{"compound": "SbBr2F", "space_group": "Cm", "method": "r²SCAN+rVV10", "remark": "without LO-TO splitting", "top optical phonon [cm-1]": 386}
{"compound": "SnICl", "space_group": "Pnma", "method": "r²SCAN+rVV10", "calculated band gap [eV]": 2.62}
{"compound": "TlCrGeS4", "space_group": "P2/m", "method": "r²SCAN, averaged at 300 K", "mean hole mass [mₑ]": 0.67}
{"compound": "YScSCl2", "space_group": "P3m1", "method": "r²SCAN+rVV10, for the best-conducting or the mean polarisation", "energy of the lowest plasmon for the best-conducting or the mean polarisation [eV]": 3.09}
{"compound": "Bi2SnSe4", "space_group": "R3m", "method": "r²SCAN+rVV10", "volume [Å³/atom]": 29.4}
{"compound": "Sc2B2O5F2", "space_group": "Cmmm", "method": "r²SCAN", "energy of formation [eV/atom]": -3.36}
{"compound": "silver thiophosphate", "space_group": "I-42m", "method": "r²SCAN", "electronic permittivity by r2SCAN": 6.60}
{"compound": "SrPb(TeO3)2", "space_group": "Pm", "method": "rev-vdW-DF2", "volume [Å³/atom]": 16.8}
{"compound": "ReRh", "space_group": "P-6m2", "method": "r²SCAN", "energy of formation [eV/atom]": -0.13}
{"compound": "SnGeF4", "space_group": "P21", "method": "the Bethe-Salpeter equation (on r²SCAN's bands)", "total oscillator strength of the first bright exciton [per nm³]": 0.74, "height of the lowest singlet exciton above the lowest triplet [meV]": 962.8, "best-polarised oscillator strength of the first bright exciton [per nm³]": 2.2, "binding energy of the lowest singlet exciton by the Bethe-Salpeter equation [eV]": 0.938, "height of the first bright exciton above the lowest singlet [meV]": 0.000}
{"compound": "LiMgHg", "space_group": "P63/mmc", "method": "r²SCAN, from the optical spectrum", "plasma energy of the free electrons [eV]": 7.14}
{"compound": "titanium dioxide", "space_group": "Pnma", "measured": "TiO2 (rutile, P42/mnm): formation enthalpy = -912 kJ/mol, or -3.15 eV/atom (298 K)", "method": "r²SCAN", "energy of formation [eV/atom]": -3.26}